We ran DFT-r2SCAN on a 2D sheet of silver(I) fluoride (AgF) and found that its ionization potential is 5.66 eV.

We ran DFT-r2SCAN on BaHOBr (P63mc) and found that its density is 4.103 g/cm³, its mean distance to the nearest neighbour is 1.925 Å, its lattice constant a is 4.471 Å, its lattice constant c is 10.96 Å and its mean distance from the Ba site to its 3 nearest neighbours is 2.665 Å.

When Ba3N (barium nitride) (Cmme) is calculated with MACE-MPA-0 (machine-learned potential) (remark: doubtful: it relaxed to a cell whose proportions differ from the given one's by over 8%), the volume is 45.0 Å³ per atom.

When MgRuGa (Amm2) is calculated with vdW-DF3-opt1, the volume is 14.7 Å³ per atom.

When Cs2AgAuTe2 (cesium silver gold telluride) (P-6m2) is calculated with vdW-DF3-opt1 (remark: without LO-TO splitting), the top optical phonon is 144 cm⁻¹.

When intermetallic TiAu4 (I4/m) (uniaxially strained by +1% along [100]) is calculated with DFT-HSE06, the volume is 16.9 Å³ per atom.

When ScBi2AlGaN5 (Cm) is calculated with DFT-PBEsol (remark: without LO-TO splitting), the top optical phonon is 727 cm⁻¹.

When intermetallic La2Pt3Zn3 (Amm2) is calculated with optB88-vdW, the volume is 20.2 Å³ per atom.

When BaBiCuS2Se (Cmcm) is calculated with BLYP, the mean electron mass is 0.31 electron masses.

We ran DFT-PBEsol on B2 MnPd (Pm-3m) (+2.4% biaxial strain in the (001) plane) (remark: not the ground state; doubtful) and found that its energy relative to the unstrained cell is -3.765 meV/atom.

When Bi2Si3O9 (P63/m) (+0.75% biaxial strain in the (10-10) plane) is calculated with DFT-r2SCAN, the volume is 13.9 Å³ per atom.

When TlCuF3 (thallium copper fluoride) (Pm-3m) is calculated with DFT-r2SCAN, the net moment is 0.20 μB per atom.